Simulation summary

Crystal & System & Functional & Remark & Net s spin on the atom (in its PAW sphere) [electrons] & Net p spin on the atom (in its PAW sphere) [electrons] & Net d spin on the atom (in its PAW sphere) [electrons] \\
\hline
amorphous InGaZnO4 (cooled at 3 K/ps) & Zn atom (neighbours O at 1.91, 1.94, 1.95 and 2.12 Å; H at 1.82 Å; nearest metal In at 3.22 Å; 1.82 Å from the defect) at interstitial H (charge 0; as H on metal; nearest metals Zn at 1.8 Å, Ga at 2.7 Å, Zn at 2.8 Å, Ga at 3.1 Å and Ga at 3.2 Å) & HSE06 on r2SCAN geometries & a learned potential made the glass; this form is never the stable one in HSE06 & -0.010 & 0.011 & 0.059 \\